Simulation summary

## Si(100)-(2×1), with one NH2 and one H on each dimer, and every NH2 on the same side of the row, band of the Si-N stretch of NH bonded to Mo and Si (mixed with the Mo-N stretch of NH bonded to Mo and Si; the higher in wavenumber of 2 such; one mode per cell) at the reacting site after the step N-H* + MoO2Cl2 → N-MoO2Cl* + HCl, 1.2 nm² cell
rev-vdW-DF2 results
remark: the product may have lower forms
average length of the stretching bonds: 1.786 angstrom

## O-vacancy defect close to the Al2O3 (amorphous)/SnO(001) heterointerface, 2.7 Å into the amorphous Al2O3 from interface 1, total charge +1, reaction: H in the O vacancy → the vacancy + H on a nearby anion
HSE06+D3(BJ) results
remark: one path at one site in one model; an end point may not be fully relaxed; not checked against measurements
Ea (forward): 2.21 eV

## gas-phase reaction Mn(CO)5 → Mn(CO)4 + CO
CCSD(T)//PBE0-D3(BJ) results
remark: a ground state's spin is unsure; a large T1 diagnostic; the program warned about an electronic state
BDE_298: -519.8 kJ mol⁻¹

## β-gallium sesquioxide, Re_Ga, charge +3, spin 1/2, on the Ga site with 6 O at a mean 2.00 Å, about Cs symmetry, nucleus: Ga with 4 O at 1.81 to 1.92 Å, 3.42 Å from the atom with the most spin, mean of 2 alike
r²SCAN on HSE06 geometries results
remark: the isotropic part lacks core polarization; in a test radical the isotropic part was over 25% off the all-electron value
gallium-69 contact hyperfine constant: 65.4 MHz
axial hyperfine coupling constant b of ⁶⁹Ga (with A∥ = a + 2b): 4.46 MHz

## tantalum nitride (Ta5N6) (P6_3/mcm, #193), Ti_i
r²SCAN results
remark: not checked against measurements; the ideal crystal is unstable in this method
heat of solution of Ti from bulk titanium: -0.23 eV

## gaseous Ni(acac)2, name: bis(acetylacetonato)nickel
binary-encounter-Bethe (BEB) theory on G0W0 levels//ωB97X-D3(BJ) results
remark: not checked against measurements; a ground state's spin is unsure; spin-contaminated
maximum total electron ionization cross section σ_max: 35.5 Å²
peak position of the electron-impact ionization cross section: 84 eV

## Si dangling bond (Ge, O, Si back bonds) near the interface in HfO2/SiO2/Si0.5Ge0.5(001) strained to match Si, 0.4 Å into the Si0.5Ge0.5 from interface 4, the lower (001) face of Si0.5Ge0.5 against SiO2, total charge -1, reaction: Si-H + H in a bond of the channel → bare Si + H2
HSE06 + transition-state theory with a kT/h prefactor results
remark: one path at one site in one model; the bonds that change differ from those named; this method missed its lab check
log10 of the zero-point-energy-corrected forward reaction frequency in Hz (s⁻¹) at 125 °C: -4.5
log10 of the zero-point-energy-corrected forward reaction frequency in Hz (s⁻¹) at 400 °C: 2.8
log10(k_rev/s⁻¹) with zero-point energy correction at 125 °C: 5.7
log10(k_rev/s⁻¹) with zero-point energy correction at 400 °C: 8.8

## reaction Rh(CH2CHCHCH2)(Cp)* → Rh(cyclo[CCHCHCHCH])(CH2CHCHCH2)* + H* on Rh(111) precovered with 10.2 O per nm², 1.57 nm² cell
rev-vdW-DF2 results
remark: this method missed its lab check on clean surfaces' barriers; an adsorbate's ring lies on the surface, and has nearly left its metal; only an estimate, as no saddle converged
activation energy from the adsorbed reactant: 0.76 eV

## tantalum heminitride (P-31m, #162), K diffusing by the vacancy mechanism, on Ta's site, paired with a vacancy of Ta
PBEsol on r²SCAN geometries results
remark: the same calculation in r2SCAN missed its lab check
diffusion activation energy at constant vacancy concentration: 3.58 eV

## polar Pca2_1 HfO2(001) slab between the (110) faces of two tungsten electrodes shorted together, 8 cation planes thick, bcc W strained to fit the film, abrupt single-domain model, polarization counted from cubic fluorite, with 1/2 O added for each outermost cation at its top interface
PBEsol on r²SCAN+rVV10 geometries results
remark: not checked against measurements
difference in electron barrier height averaged over both contacts (upward minus downward polarisation): -0.16 eV
energy difference between the two polarisation directions (upward minus downward): -0.06 J/m²

## alpha-aluminum(III) oxide, Hf_Al-C_O pair, charge 0, C1 symmetry, atom: the defect's C, with 3 Al and 1 Hf as neighbours
r²SCAN results
Einstein wavenumber ν̃_E in the stiffest direction with the remaining atoms held fixed: 880 cm^-1
second-highest vibrational wavenumber from the single-atom partial Hessian (all other atoms frozen): 773 cm^-1
single-atom vibrational frequency in the softest direction with all other atoms frozen: 580 cm^-1

## rutile SnO2 (P42/mnm), Sb on Sn's site next to Zn on Sn's site, charge +1, spin 1, about C1 symmetry, nucleus: Sb with 6 O at 1.94 to 2.03 Å, part of the defect, 4.97 Å from the atom with the most spin
DD-PBE0 on HSE06 geometries results
remark: the isotropic part lacks core polarization
isotropic HFCC a_iso of antimony-121: -3.19 MHz
¹²¹Sb dipolar hyperfine coupling T (A∥ = a_iso + 2T): 0.19 MHz